First-principles data

amorphous form of In₂O₃, In atom (bonded to 5 O at 2.09 to 2.17 Å) (the lower in coupling of 2 such), pristine, quenched model 3 by LAK on r2SCAN geometries (remark: such values missed their lab check, which had only other elements; a learned potential made the glass) => ¹¹⁵In C_Q 121 MHz
dissociative (e,2e) ionization of gas-phase ZrCl₂(OH) to OH⁺ and neutral ZrCl₂ by r2SCAN-D4//ωB97X-D3(BJ) (remark: not checked against measurements) => minimum energy thermochemically required for the reaction at 0 K 18.58 eV
antiperovskite Sc3InC (Pm-3m), r2SCAN structure by PBEsol + Boltzmann transport with a constant mean free path (remark: not checked against measurements; its Fermi surface is small, so slight doping could change this greatly) => transverse orbital magnetoresistance ratio averaged over three axes for field times mean free path of 100 T nm 5.6 %, transverse orbital magnetoresistance ratio averaged over three axes for field times mean free path of 1000 T nm 180 %, longitudinal orbital magnetoresistance Δρ/ρ at Bℓ = 100 T nm, averaged over three axes 1.3 %, longitudinal orbital magnetoresistance Δρ/ρ at Bℓ = 1000 T nm, averaged over three axes 11 %
anatase titania (#141), Fe atom occupying a Ti lattice site, charge 0, spin 2, about D2d symmetry, nucleus: Ti with 6 O at 1.89 to 2.01 Å, 3.78 Å from the atom with the most spin, mean of 4 alike by PBEsol on HSE06 geometries (remark: hardly checked against measurements for such a metal) => isotropic hyperfine parameter a for ⁴⁷Ti -0.31 MHz, titanium-47 axial hyperfine parameter b, defined by A∥ = a + 2b -0.22 MHz
rutile-type TiO₂ with 2 substitutional Al on the Ti sublattice and 1 vacancy on the O sublattice per 8-formula-unit cell, most energetically favorable configuration examined, (100) film with -1% biaxial misfit strain, symmetry P1, ideal rutile parent-cell axes by PBEsol on r2SCAN+rVV10 geometries (remark: this method missed its lab check) => clamped-ion permittivity ε∞,a 5.62, ε∞ along b 5.52, ε∞ along c 6.51
reaction of H₂O₂ with Ge(OH)(GeH₃)₂(SiH₃) in water to give H₂O and Ge(OH)(GeH₃)₂(OSiH₃), 1 molar in pure water, molecules treated as undissociated, explicit solvent omitted by ωB97M-V/C-PCM//B3LYP-D4 (remark: checked against only a few measurements) => Gibbs free energy of reaction at 25 °C -442.0 kJ/mol
amorphous SiO2 with 4.1 OH per nm², carrying the product of O-H* + Mo(PhEt)2 → O-Mo(PhEt)(PhEt·H)*, reaction Mo(PhEt)(PhEt·H)* + H2 → Mo(PhEt·H)(H2)* + PhEt (with the co-reactant's H-H bond parted), 1.45 nm² cell by HSE06-D3(BJ)//r2SCAN+rVV10 (remark: not checked against measurements; one patch of a glass that a learned potential made; the precursor's own reaction is doubtful; the slab has a lower form) => ΔE, separated reactants → separated products, annealed surface 1.43 eV
elementary step Ir(CH₂CHCH₂)₃* + O* → Ir(CH₂CHCH₂)₂(CH₂CCH₂)* + OH* on Ir(111) by r2SCAN+rVV10//rev-vdW-DF2 (remark: this method puts whole depositions too far uphill) => reaction energy for separately adsorbed reactants and products -2.95 eV